The reaction HfCl4 → HfCl3* + Cl* at a full inhibitor layer of butanoic acid (bound by nPrCOOH → C4H7O2* + ½ H2; 6.3 per nm²), less one molecule per cell, on bare Ru(0001) surface (1.57 nm² cell, gas at 10 Pa) was studied in transition-state theory on r²SCAN+rVV10 (remark: not checked against measurements; from a constrained structure, not a true saddle; includes a rearrangement of the surface; the inhibitors move aside, over an unknown barrier; the top may be a constrained point on the way into the layer; with estimated vibrations), where its log10 of the site-normalised net rate (s⁻¹) at 150 °C, parallel reactions not considered equals -5.9, its log10 of the site-normalised net rate (s⁻¹) at 250 °C, parallel reactions not considered equals -4.9 and its log10 of the site-normalised net rate (s⁻¹) at 350 °C, parallel reactions not considered equals -4.2. Within r²SCAN on r²SCAN+rVV10 geometries, a surface O atom (bonded to H and 2 Al; donating an H bond to O; 2.5 Å below the adsorbate-free surface's top heavy atom) beside intact adsorbed HfF4 on amorphous Al<sub>2</sub>O<sub>3</sub> with 7.2 OH groups/nm² (coverage 0.90 per nm²) (remark: one small patch, and a learned potential made the glass; the surface is metastable, as it has a lower form; a bond of the surface opens) is found to have a ground-state QTAIM charge of O of -1.56 e and a final-state Bader charge of O, including the core-hole charge of -0.92 e. A pair made of a Fe interstitial defect and substitutional Sn in silicon (charge +1, spin 3/2, about C2v symmetry, nucleus: Sn with 4 Si at 2.53 to 2.61 Å and 1 Fe at 2.76 Å, part of the defect, 2.76 Å from the atom with the most spin) was studied in HSE06, where its spin density integrated over the atom's Voronoi cell equals 0.042 electrons, its net s-electron spin within the atom's projector augmented-wave sphere equals 0.003 electrons, its PAW-sphere p spin population of the atom equals 0.028 electrons and its d contribution to the site's PAW-sphere spin magnetisation equals -0.002 electrons. Within r2SCAN, Sn at the Σ13 (510)[001] symmetric tilt grain boundary in bcc Mo (1.32 solute atoms per nm²) (remark: this method missed its lab check) is found to have a segregation energy at the most stable site, relative to the most stable site in bulk Mo (negative = bound) of -1.19 eV. Within r²SCAN+rVV10, a single Cu adatom at a close-packed step, with Mg in every second site of its edge, of Cu(100) (remark: this method missed its lab check on metal adatoms; the adatom is metastable, as it's lower once it enters or rearranges the surface; the added element's arrangement is assumed) is found to have an E<sub>ads</sub>(step foot) relative to the gas-phase atom (negative = exothermic) of -3.993 eV. A pair made of a H interstitial defect and F incorporated on the O sublattice in quartz (silica) [P3<sub>2</sub>21, #154] (charge +1, spin 1/2, about C1 symmetry, nucleus: O with 2 Si at 1.61 to 1.62 Å, 2.32 Å from the atom with the most spin) was studied in PBEsol on HSE06 geometries (remark: this charge is never the stable one), where its ¹⁷O hyperfine coupling (A<sub>xx</sub> + A<sub>yy</sub> + A<sub>zz</sub>)/3 equals -13.8 MHz, its anisotropic ¹⁷O hyperfine coupling constant b (A∥ = a + 2b) equals -4.95 MHz, its ¹⁷O nuclear quadrupole coupling e²Qq/h equals -5.02 MHz and its spin density integrated over the atom's Voronoi cell equals 0.028 electrons. Within r2SCAN, interstitial molecular O<sub>2</sub> in amorphous gallium zinc oxide (Ga:Zn = 1:2) (at a site beside a void where it rests at charge 0 as a triplet O2 molecule, with O bonded to no metal, and O bonded to Zn at 2.48 Å) (remark: a learned potential made the glass; not checked against measurements, and a related check on crystals missed; one site in one model; includes a lasting rearrangement of the glass) is found to have a transition level ε(2-/0) measured down from the CBM of 0.48 eV, a transition level ε(-/0) measured down from the CBM of 0.46 eV and a transition level ε(2-/-) measured down from the CBM of 0.49 eV. An F atom (bonded to 2 Hf of the surface) of reacted NF3 (split into NO (with O from the slab, with no bond to the surface) and 3 × F (on Hf)) on bare monoclinic HfO2(-111) (coverage 0.76 per nm²) was studied in r²SCAN ΔSCF on r²SCAN+rVV10 geometries (remark: its lab check passed, but had no case like this; other products may be lower), where its F 1s binding energy (referenced to the vacuum level of the adsorbate-free surface, calibrated to one measured line) equals 690.41 eV. Within transition-state theory on ωB97M-V//PBE0-D3(BJ), the gas-phase reaction Se(OtBu)2 + H2O → Se(OH)(OtBu) + tBuOH (remark: not checked against measurements; the barrier from the reactants' complex may be much higher) is found to have a log10 of the pseudo-first-order rate constant in s⁻¹ at 100 Pa of co-reactant and 200 °C of -12.7, a log10 of the pseudo-first-order rate constant in s⁻¹ at 100 Pa of co-reactant and 300 °C of -10.1 and a log10 of the pseudo-first-order rate constant in s⁻¹ at 100 Pa of co-reactant and 400 °C of -8.2. Within r²SCAN on r²SCAN+rVV10 geometries, the reaction Zr-O + NH3 → Zr-NH2 + H-O of one molecule with one Zr-O bond in amorphous phase of ZrO<sub>2</sub> (at one 2.05 Å bond picked as typical, with the attacked Zr bonded to 7 O, and the leaving O to 3 Zr at angles of 98° and 140° to the bond) (remark: barely checked against measurements; a learned potential made the glass; other bonds change too; probably about 0.2 eV too low, to judge by coupled cluster on molecules; the search is unsure in glasses with a metal; includes the molecule's move from another atom, where it may react more easily; the attacked bond doesn't fully break) is found to have an activation barrier ΔE‡ referenced to the molecule's most stable precursor state at the bond of 1.21 eV. Hacac adsorbed on Si-terminated PtSi(011) (axes b < a < c) (Hacac: acetylacetone (enol)) was studied in detailed balance with unit sticking on optB88-vdW//rev-vdW-DF2 (remark: the same calculation in rev-vdW-DF2 missed its lab check on binding energies), where its log10 of the desorption rate constant in s⁻¹ at 200 °C equals -2.5, its log10 of the desorption rate constant in s⁻¹ at 300 °C equals 1.1 and its log10 of the desorption rate constant in s⁻¹ at 400 °C equals 3.7. A Zn atom (with a share of the trapped electrons; neighbours O at 2.08, 2.08, 2.08 and 2.30 Å; nearest metal Zn at 2.53 Å; 1.79 Å from the defect) at an O vacancy holding one H (charge -1; as H on metal; the missing O was bonded to 3 In and 1 Zn; nearest metals Zn at 1.5 Å, Zn at 1.7 Å, Zn at 1.8 Å, Zn at 2.4 Å and Zn at 3.2 Å) in InGaZnO<sub>4</sub> (amorphous) was studied in r2SCAN (remark: such values missed their lab check; a learned potential made the glass; metals trap two of the electrons, and in HSE06 such forms are almost never as stable as charge +1; includes a lasting rearrangement of the glass), where its C_Q (e²qQ/h) of ⁶⁷Zn equals 13.7 MHz and its η<sub>Q</sub> equals 0.32. A pair made of an O-site vacancy and C incorporated on the O sublattice in bixbyite indium oxide (charge +1, spin 1/2, about C1 symmetry, nucleus: O with 4 In at 2.16 to 2.21 Å, 2.93 Å from the atom with the most spin) was studied in HSE06 (remark: this charge is never the stable one), where its PAW-sphere p spin population of the atom equals 0.036 electrons. Within B3LYP-D4/C-PCM with 12 explicit outer waters, [CdF<sub>3</sub>(OH)(H<sub>2</sub>O)<sub>2</sub>]2- in aqueous media (octahedral, singlet) is found to have an average first-shell Cd–F distance of 2.268 Å, an average Cd–OH bond length of 2.236 Å, a mean Cd–O(H2O) bond length of 2.470 Å, a no. of H-bonds donated to outer H₂O of 5 and a no. of H-bonds accepted from outer H₂O of 10. Within LAK ΔSCF on r²SCAN geometries, an In atom (with a share of the trapped electrons; neighbours O at 2.14, 2.27, 2.31 and 2.50 Å; nearest metal In at 2.93 Å; 2.01 Å from the defect) at an O vacancy (charge 0; the missing O was bonded to 2 In and 1 Ga; nearest metals In at 2.0 Å, In at 2.4 Å, Ga at 2.6 Å, Zn at 3.1 Å and In at 3.8 Å) in amorphous phase of In-Ga-Zn-O with 1:1:2 cation stoichiometry (remark: not checked against measurements; a learned potential made the glass) is found to have an In 3d chemical shift in binding energy, referenced to the average of all In sites in the defect-free film of -0.39 eV. formation of the Cl⁺ fragment ion from gaseous RhCl(PF3)⁺ by neutral loss of Rh(PF3) was studied in ωB97M-V//ωB97X-D3(BJ) (remark: not checked against measurements), where its dissociation energy (T = 0 K) equals 7.40 eV.